Computed values

In₄AlN₅ [I4̄m2, tetragonal] was studied in LDA (remark: doubtful: it includes the strain energy of another functional's geometry), where its ΔHf equals -0.45 eV/atom. Within r2SCAN, CdZn2STe2 [I-4m2] is found to have a ΔHf of -0.63 eV/atom. Al₃GaN₂AsSb [Pmm2, orthorhombic] was studied in HSE06 (remark: doubtful: the cell and its end members may not have kept one structure), where its energy of mixing ΔE_mix (reference states: Al₄N₂AsSb and Ga₄N₂AsSb, both in space group Pmm2) equals -103.0 meV/atom. Within MACE-MPA-0+D3(BJ) (machine-learned potential), InGaSeTe [P3m1, trigonal] (-0.5% biaxial strain in the (0001) plane) is found to have a lowest ω_opt(Γ) (< 0 if imaginary) of 16.59 cm^-1. Within PBEsol, InAl₂B₂As₅ [Imm2, orthorhombic] is found to have an atomic volume of 19.5 Å3/atom. Within r2SCAN, K2Ca2IBr5 [P1] is found to have an atomic volume of 37.7 Å3/atom. Be₅STe₄ [R3m, rhombohedral] (+2% biaxial strain in the (10-10) plane, other dimensions held) was studied in SevenNet-l3i5 (machine-learned potential), where its strain energy Es equals 6.293 meV/atom and its ⟨σ∥⟩ (tension positive) equals 2.233 GPa. Within PET-OMat-S+D3(BJ) (machine-learned potential), Be₂HgZnS₄ [P3m1, trigonal] is found to have a bulk modulus of 77 GPa. Within MACE-MPA-0 (machine-learned potential), KBa₂TaO₅ [Immm, orthorhombic] is found to have a lowest ω_opt(Γ) (< 0 if imaginary) of -71.05 cm^-1. Within HSE06, LiY2O3H [Immm] is found to have a computed E_gap of 3.29 eV. Hg₂MgSSe₂ [P3m1, trigonal] was studied in r2SCAN, where its atomic volume equals 27.2 Å3/atom. Ca₂Zr₃O₈ [C2/m, monoclinic] was studied in mBEEF, where its ΔHf equals -3.63 eV/atom.